Calculated properties

## rearranged form of bare monoclinic HfO2(001), then modified (O replaced by 2 Cl: 5.7 per nm²), recoil ejection of HfCl4 from the surface, kick along the outward normal to the group HfCl4 as a whole with ligands that it shared with its neighbours, which has 2 Hf-O and 3 Cl-Hf bonds to the surface and whose Hf lies 2.26 Å below the highest atom, 1.06 nm² cell at 0 K
DFT-r2SCAN results
remark: on a coarse k-mesh that may miss the band edges
calculated slab E_g before the momentum kick: 4.28 eV

## AlSb [F-43m], (100) facet, 18.5 Å slab, relaxed in the 1×1 cell, cut between atomic planes 1.54 Å apart, with Al outermost on one side and Sb on the other
DFT-r2SCAN results
remark: the clean faces are a reconstruction, which may need heat to form; may depend on the slab's thickness; on a k-mesh that may miss the band edges
calculated energy gap of the slab with surface states taken into account: 0.00 eV